Calculated properties

## Rh interstitial in a-Hf2Si2O5N2, 0 charge state, average over supercells
DFT-r2SCAN results
remark: not checked against measurements; a learned potential made the glass
E_m (10 Å, from lowest-energy site): 1.92 eV

## Si–Ge scission in SiGe by F⁻(aq) with NH4⁺(aq) (cluster model: SiH2(OH)-GeH3), 1 M pre-complexed etchant, +3 explicit H2O, associative route
LC-ωPBE-D3(BJ)/SMD//B3LYP-D4 results
remark: this method missed its lab check
Gibbs free energy of the reactant complex relative to the separated reactants at 25 °C: 19.1 kJ mol⁻¹
activation free energy from the separated reactants to the first transition state (Si–F bond formation) at 25 °C: 41.5 kJ mol⁻¹
ΔG of the first intermediate (adduct) vs. separated reactants at 25 °C: 32.4 kJ mol⁻¹
Gibbs energy at 25 °C of the second transition state, where the silicon–germanium bond breaks, referenced to infinitely separated reactants: 60.7 kJ mol⁻¹
G(INT2) − G(separated reactants) at 25 °C (bond broken, new group on the center): 48.4 kJ mol⁻¹
ΔG‡ for H transfer via TS3 measured from the separated reactants at 25 °C: 41.4 kJ mol⁻¹